First-principles data

At the evGW0@r2SCAN level, BiMg6Ca3Sb2As3 (space group #157) shows a theoretical band gap of 1.93 eV. At the HSE level, Pt3SnSe8 (space group #12) shows a theoretical band gap of 0.63 eV. According to PBEsol+DMFT, NiPdFeV (space group #10) has a theoretical band gap of 0.00 eV. According to GW (G₀W₀@HSE06), MnMgSe2 (space group #115) has a theoretical band gap of 3.09 eV. At the GW (G₀W₀@PBEsol) level, β-cristobalite-type germanium dioxide (space group #122) shows a theoretical band gap of 6.42 eV. In the lab, GeO2 (rutile, P42/mnm) shows a band gap of 4.68 eV. At the DFT-LDA level, cadmium tin phosphide chalcopyrite (-3% biaxial strain in the (001) plane) shows a theoretical band gap of 0.28 eV. In experiments on unstrained CdSnP2 (I-42d), the band gap is 1.23 eV (77 K, direct, A transition, photoluminescence). At the r2SCAN+rVV10 level, TaRuFeIn (space group F-43m) (on the lattice of TaRuFeAl) (remark: doubtful: the gap is so narrow that the bands may be crossed or inverted) shows a theoretical band gap of 0.03 eV. According to GGA-PBEsol, fcc cobalt (spins parallel) has a theoretical band gap of 0.00 eV. In experiments on Co (A1, Fm-3m), the band gap is 0 eV (metallic, no gap).